Compound & Case & Theory & Remark & Result \\
\hline
O vacancy in the interfacial region of orthorhombic Hf$_{0.5}$Zr$_{0.5}$O$_{2}$(100) on amorphous SiO$_{2}$ & 0.3 Å into the orthorhombic Hf0.5Zr0.5O2 from interface 2, total charge 0, reaction: the O vacancy + H2 → 2 H on its cations & r2SCAN + harmonic transition-state theory & one path at one site in one model; may include a change elsewhere in the stack; only H's modes are counted; no tunnelling; not checked against measurements & forward H/D kinetic isotope effect at 125 °C 1.6; forward H/D kinetic isotope effect at 400 °C 1.8; ratio of reverse rate constants for H and D, k$_{r}$(H)/k$_{r}$(D), at 125 °C 1.9; ratio of reverse rate constants for H and D, k$_{r}$(H)/k$_{r}$(D), at 400 °C 1.6 \\
bare InAs(110) & C atom (in C6H14N; bonded to 3 H and C; one of 4 alike) of the adsorbed product of the step SiH3(NiPr2) → SiH3* + NiPr2*, coverage 0.64 per nm² & r2SCAN ΔSCF on r2SCAN+rVV10 geometries & not checked against measurements; the product may have lower forms & ΔE$_{B}$(C 1s) relative to C coordinated by 3 H and one C in SiH$_{3}$(NiPr$_{2}$) gas -1.50 eV; initial-state C 1s binding energy shift with respect to C bound to 3 H and another C in gaseous SiH$_{3}$(NiPr$_{2}$) -0.06 eV; C 1s final-state shift vs. C with 3 H and one C as nearest neighbors in SiH$_{3}$(NiPr$_{2}$) vapor -1.44 eV \\
MgZnO$_{2}$ (Pmc2₁) with 1.56% H on the O site, 6.6×10²⁰ H atoms/cm³ & ordered alloy, periodic array of neutral dopants, site beside 2 Mg and 2 Zn, at the undoped r2SCAN lattice, site symmetry m, no spin-orbit coupling & TASK on r2SCAN geometries & the same calculation in HSE06 missed its lab check; another form is close in energy, and other methods may prefer it & rigid-band blue shift of the absorption edge of the undoped host at the same electron density 0.695 eV; optical mass for the same number of electrons added to the frozen bands of the undoped host 0.459 m₀; unscreened free-carrier plasma energy from rigid filling of the undoped host's conduction bands to the same electron concentration 1.41 eV \\
F in-diffusion at θ-CuAl$_{2}$(001) (Al termination) & the most weakly bound atom of an adsorbed layer of 5.5 F atoms/nm² (4 per cell), with the others left on the surface, from its most stable site on the surface to that up to 2.15 Å deep & RPBE + harmonic transition-state theory on rescaled rev-vdW-DF2 geometries and vibrations & not checked against measurements; the saddle leads to a state with another adatom moved & rate constant at 200 °C expressed as log₁₀(k/s⁻¹) -8.1; rate constant at 300 °C expressed as log₁₀(k/s⁻¹) -4.5; rate constant at 400 °C expressed as log₁₀(k/s⁻¹) -2.0 \\